compound; space group; case; method; remark; result
B4 U1 W1; Cmmm; -; GGA-PBEsol; -; enthalpy of formation -0.5 eV per atom
(0 1 0) ordered Cd0.2Zn0.8S0.6Te0.4 surface; Imm2; 8.1-Å-thick slab; GGA-PBEsol; -; electron affinity (EA) 3.9 eV
Ir4 P11 Sn1; P1; middle dopant–dopant configuration; HSE06; doubtful: it includes the strain energy of another functional's geometry; defect pairing energy (negative when pairing is favourable) -0.351 eV
Rb2LiVCl6; R-3m; Cs substituting for Rb (site 1 of 2), 1 in 8; r²SCAN; -; "N(E) within ~0.4 eV of E_F 0.200 states/eV per atom; spin polarization near the Fermi level 100 %; net spin magnetization integrated over the cell 8 μ_B; maximum site-projected spin moment 1.845 μ_B"